First-principles data

Calculations on Pd6YO8 (#225) with r²SCAN yield a real part of the relative permittivity at 633 nm of 10 and a dielectric loss factor ε″ at 633 nm wavelength of 5.4.
Calculations on Mg2Pd3Ag (P-3m1) with r²SCAN yield a real part of the relative permittivity at 633 nm of -7.5 and a dielectric loss factor ε″ at 633 nm wavelength of 12.
Calculations on AlZn3Ag12 (#123) with r²SCAN yield a real part of the relative permittivity at 633 nm of -15 and a dielectric loss factor ε″ at 633 nm wavelength of 6.2.
Calculations on BiPd6Mg5 (#65) with r²SCAN yield a real part of the relative permittivity at 633 nm of -7.5 and a dielectric loss factor ε″ at 633 nm wavelength of 10.